First-principles data

Task: estimate the PBEsol on HSE06 geometries result for a F-on-C substitution neighboring a vanadium-on-Si substitution in 4H-SiC [P6₃mc] (4H polytype, charge -1, spin 3/2, on the hexagonal site of Si and the quasi-cubic site of C, about Cs symmetry).
Answer: sum of C atomic spin populations 0.31 electrons, sum of F atomic spin populations 0.08 electrons, sum of Si atomic spin populations 0.58 electrons and sum of V atomic spin populations 2.03 electrons

Q: What does PBEsol on HSE06 geometries give for a C–Lu defect pair (CO–LuHf) in monoclinic HfO₂ [P2₁/c] (charge +2, spin 1/2, on the O site with 3 Hf at a mean 2.08 Å, about C1 symmetry)?
A: The sum of C atomic spin populations is 0.49 electrons, the sum of Hf atomic spin populations is 0.18 electrons, the sum of Lu atomic spin populations is 0.00 electrons and the sum of O atomic spin populations is 0.33 electrons.